| formula | space group | system | method | result | experimental value |
|---|---|---|---|---|---|
| SC16 GaAs | - | (111) in-plane biaxial strain of +1.5% | LDA | energy relative to the unstrained cell 4.185 meV/atom; mean in-plane stress, positive in tension 2.183 GPa | - |
| LiNbO2 | P63/mmc, #194 | -2.4% uniaxial deformation along [0001] | PBE | hole mass (harmonic mean over directions) 0.631 m_e; energy relative to the unstrained cell 4.630 meV/atom; uniaxial stress, positive in tension -5.942 GPa | - |
| ScAlN2 | C2/m | -1% uniaxial strain along [001] | PBEsol | lowest optical phonon at the zone centre (negative if imaginary) 228.2 cm⁻¹; mean electronic relative permittivity 8.089 | - |
| ScInN2 | R-3m | +1.5% uniaxial strain along [1-100] | PBE | hole mass (harmonic mean over directions) 0.421 m_e; energy relative to the unstrained cell 2.370 meV/atom; uniaxial stress, positive in tension 4.230 GPa | - |
| MnInAl | Fmmm, #69 | under biaxial strain of -2.4% in the (010) plane, other dimensions fixed | PBEsol | net moment 0.43 μB per atom | - |
| Pd5AuSn2 | Amm2, #38 | - | PBE | volume 17.2 Å³ per atom | - |
| ScBiFe2O6 | R3, #146 | spin-paired calculation | WC | density of states within about 0.2 eV of the Fermi level 0.826 states/eV per atom | - |
| CoCu | P-6m2, #187 | - | PBE | density of states within about 0.2 eV of the Fermi level 0.981 states/eV per atom; mean Fermi velocity 3.279 10⁵ m/s; spin polarisation near the Fermi level -65.77 %; shear modulus (Hill average) 64.04 GPa; Young's modulus (Hill average) 170.2 GPa; elastic constant C11 288.7 GPa | - |
| V2C | P-3m1, #164 | - | AM05 | calculated band gap 0.00 eV | VC0.5 (alloy, orthorhombic, Pbcn): band gap 0 eV (a metal, no gap) |
| half-Heusler NiMnSb | - | -1.2% uniaxial deformation along [001] | PBEsol | calculated band gap 0.00 eV | unstrained NiMnSb (C1_b half-Heusler, F-43m): band gap 0 eV (metallic, no gap) |
| Cs2Ge2Br3I3 | Cm | - | PET-OMat-S (machine-learned potential) | shear modulus (Hill average) 4.51 GPa; Young's modulus (Hill average) 11.41 GPa; Poisson's ratio (Hill average) 0.264; longitudinal speed of sound in a polycrystal 1.880 km/s; transverse speed of sound in a polycrystal 1.065 km/s; elastic Debye temperature 100.6 K | - |
| ordered CsNbI1.5Br1.5 | Amm2, #38 | - | LDA | energy of formation -1.30 eV per atom | - |